Compound  Space group  System  Method  Result
trigonal Sn3SeI2Br2  P-3m1, No. 164  -  r²SCAN+rVV10  lowest optical vibration at Γ 16 cm⁻¹; highest vibration at Γ, with the longitudinal shift 165 cm⁻¹; mean frequency of the polar vibrations 43 cm⁻¹
tetragonal AcTe3S  P4/nmm, No. 129  -  vdW-DF-cx  calculated band gap 0.0 eV
trigonal GaGe3HTe4  P3m1, No. 156  -  HSE06 with spin-orbit coupling  excess of the least direct gap over the band gap with spin-orbit coupling in HSE06 0.49 eV; valley splitting of the valence edge in HSE06 0.000 meV
rhombohedral LaLiTe2  R-3m, No. 166  -  r²SCAN+rVV10  volume 31 Å³/atom
tetragonal AlAuGeS4  I-4, No. 82  -  r²SCAN+rVV10  volume 21 Å³/atom
tetragonal OsFe2Ta3Sb3  I-4m2, No. 119  temperature: 300  Boltzmann equation in PET-OMat, on a structure that the potential relaxed and DFT didn't  share of the lattice thermal conductivity that is tunnelling between modes at 300 K by the Boltzmann equation in a learned potential 1 %; share of the heat-carrying phonons' scattering that is by four-phonon collisions at 300 K by the Boltzmann equation in a learned potential 3 %; free path beyond which half of the heat is carried at 300 K by the Boltzmann equation in a learned potential 50.1 nm
orthorhombic NiCeC2  Amm2, No. 38  -  r²SCAN  volume 13 Å³/atom
NaVMoO6  Cm  -  HSE06  calculated band gap 4.2 eV
rhombohedral Cu3Na2KSb2  R-3m, No. 166  -  r²SCAN+rVV10  formation energy -0.3 eV/atom
NaNiGe  P4/nmm  -  r²SCAN  magnetic moment 0.0 μB/atom
Ca6La6O3(BO3)8  P-62m  -  r²SCAN  volume 12 Å³/atom
hexagonal NbKS2  P63/mmc, No. 194  carriers: electrons  a calculation of masses (PBEsol's bands fitted to HSE06's, without spin-orbit coupling)  least vertical distance from the electrons' band to the next, near its edge, in HSE06 0.00 eV